GaHf4S8 [R-3m] was studied in DFT-r2SCAN, where its per-atom electron population of the occupied Ga(4s) states equals 1.9, its Ga 4s-band center vs. E_F (occupied states) equals -4.55 eV, its per-atom electron population of the occupied Ga(4p) states equals 1.0, its per-atom electron population of the occupied Hf(5d) states equals 2.7, its per-atom electron population of the occupied S(3p) states equals 4.6 and its S 3p-band center vs. E_F (occupied states) equals -4.20 eV.
Within DFT-HSE06, C8H7BrClNO [P21/c] is found to have a computed E_gap of 4.4 eV.
Within DFT-r2SCAN, Ag₂RuLa₆ [P2₁/c] is found to have a PDOS(E_F) of lanthanum 5d orbitals per eV per atom of La of 0.99, a PDOS(E_F) of lanthanum 4f orbitals per eV per atom of La of 0.10, a PDOS(E_F) of ruthenium 4d orbitals per eV per atom of Ru of 0.32 and a PDOS(E_F) of silver 4d orbitals per eV per atom of Ag of 0.050.
Within r2SCAN+SOC, SnCeAsN [R3̄m] is found to have a spin-orbit-induced spin splitting in the valence band of 0.00 meV, a valence-band spin-splitting strength α_v of 0.00 eV Å, a SOC-induced conduction-band spin splitting of 0.00 meV and a linear spin-splitting coefficient of the conduction band of 0.00 eV Å.
Within r2SCAN+rVV10, MoCrTe₄ [P1] is found to have a volume dependence of the magnetic moment, ∂ln m/∂ln V of 1.00 and a bulk modulus (K) of 29.8 GPa.
C15H15F3N4O2 [P-1] was studied in r2SCAN+rVV10, where its energy above hull (E_hull) equals 266 meV atom⁻¹, its atomization energy per atom equals 4.91 eV per atom and its crystallographic density D_x equals 1.56 g/cm3.
La2CuGa3 [Pmm2] was studied in DFT-r2SCAN, where its imaginary dielectric function ε_2 (interband only) at 0.5 eV equals 62, its imaginary dielectric function ε_2 (interband only) at 0.75 eV equals 52, its imaginary dielectric function ε_2 (interband only) at 1 eV equals 33, its imaginary dielectric function ε_2 (interband only) at 1.25 eV equals 19, its imaginary dielectric function ε_2 (interband only) at 1.5 eV equals 12 and its imaginary dielectric function ε_2 (interband only) at 2 eV equals 12.
C₁₆H₁₈O₃ [P2₁] was studied in r2SCAN+rVV10, where its effective electron mass at 25° to the [101] direction equals 1.3 m₀ and its electron effective mass m_e* along the b direction equals 1.7 m₀.